Compound  Case  Functional  Remark  log10(k/s⁻¹) from the adsorbed state at 300 °C
(10-10) face of AlN with all outermost Al singly NH2-terminated and all outermost N singly H-terminated  reaction N-AlMe(OiPr)* + N → N-Al(OiPr)(CH2)* + NH (hydrogen abstraction by a radical; following N-H* + AlMe2(OiPr) → N-AlMe(OiPr)* + CH4; the grafted Al is bonded to one N and one NH2 of the surface), 0.93 nm² surface cell  transition-state theory on r2SCAN+rVV10  not checked against measurements; the products lie above the transition state  7.3